{"formula": "LiBa3Ta2O9", "sg": "P-3m1", "case": "neutral Ba vacancy defect (VBa) (site 1 of 2), relative to the pure elements, supercell of 30 atoms", "xc": "LDA", "remark": "doubtful: it includes the strain energy of another functional's geometry", "formation energy [eV]": 10.54}
{"formula": "Zr10CrSb4As", "sg": "C2", "case": "neutral Zr vacancy defect (VZr) (6-fold site), relative to the pure elements, supercell of 32 atoms", "xc": "r²SCAN", "formation energy [eV]": 0.98}